amorphous multicomponent oxide with In, Ga and Zn cations in a mole ratio of 1:2:1, Ga atom (with a share of the trapped electrons; neighbours O at 1.88, 1.91, 1.98 and 2.15 Å; nearest metal In at 2.79 Å; 3.64 Å from the defect) at interstitial H (charge -1; as a hydroxyl; nearest metals Zn at 2.5 Å, Zn at 2.5 Å, Zn at 2.5 Å, Ga at 3.2 Å and Ga at 3.2 Å) / r2SCAN (remark: a learned potential made the glass; metals trap two of the electrons, and in HSE06 such forms are almost never as stable as charge +1; includes a lasting rearrangement of the glass) / excess s-electron population in the atomic sphere over that of the same atom in the absence of the defect: 0.06
gas-phase reaction GaH2(NH2) → GaH + NH3 / PBE0-D3(BJ) (remark: not checked against measurements) / 298 K reaction enthalpy: 114.1 kJ/mol / ΔS of reaction at T = 298 K and p = 1 bar: 128 J/(mol K)
titanium monosilicide [Pnma], off-center P_Ti / RPBE + defect scattering theory (remark: not checked against measurements; only the initial slope, as a whole at.% may add far less) / orientationally averaged specific residual resistivity (dilute limit): 41.6 μΩ cm per at.%
gas-phase reaction e + SbHF₂ → SbHF + F⁺ + 2e / B2GP-PLYP-D3(BJ)//ωB97X-D3(BJ) (remark: not checked against measurements) / 0 K thermochemical threshold energy: 21.98 eV
amorphous In-Zn oxide (In:Zn = 2:1), O atom (neighbours In at 2.12 Å (which has 5 O), In at 2.18 Å (6 O), In at 2.22 Å (5 O), In at 2.23 Å (6 O); 2.38 Å from the defect) at an O vacancy (charge +2; the missing O was bonded to 3 In and 1 Zn; nearest metals Zn at 1.9 Å, In at 2.1 Å, In at 2.4 Å, In at 2.9 Å and In at 3.3 Å) / r2SCAN (remark: not checked against measurements; a learned potential made the glass; includes a lasting rearrangement of the glass; without the cell's charged background, about 0.2 eV higher per unit of positive charge; with the core hole its sign may differ) / initial-state O 1s core-level shift (CLS) from the mean O binding energy in the defect-free film: 0.34 eV / initial-state oxygen 1s core-electron binding energy minus that of the same atom without the defect: 0.80 eV
aqueous [Zn(S2O3)(H2O)5], octahedral, singlet, ligand bound by 1 S; ligand, in any protonation state: thiosulfate / ωB97M-V/SMD//B3LYP-D4 with no outer waters / E(HOMO): -8.768 eV / LUMO energy (may be a diffuse state): 0.396 eV / ΔG_solv (implicit solvent): -319.6 kJ/mol / dipole magnitude: 29.40 D
Cl/Si(001)-(2×1), Cl-covered everywhere but the reaction site, reaction SiH2Cl2(g) → SiH2Cl* + Cl* (dissociative adsorption) at the two atoms of one dimer (bare Si and bare Si), 2.36 nm² slab cell / rev-vdW-DF2//r2SCAN+rVV10 (remark: r2SCAN+rVV10 missed its lab check on barriers) / E_a from the adsorbed state: 0.17 eV / apparent barrier referenced to separated reactants: -0.48 eV / E_a,rev: 1.62 eV / ΔE‡_overall, largest rise from any state to a subsequent one: 0.17 eV
one Mo atom adsorbed on 2% biaxially tensile-strained free-standing pristine monolayer 1H-MoS₂ / r2SCAN+rVV10 (remark: this method missed its lab check) / maximum binding energy over all sites, relative to the free atom (positive = bound): 2.41 eV / energy at the penetration transition state, referenced to the free atom: -0.25 eV / energy of the Mo atom at its global minimum site, bulk Mo as reference: 3.58 eV / E_f of the penetration transition state (μ_Mo = bulk Mo): 5.74 eV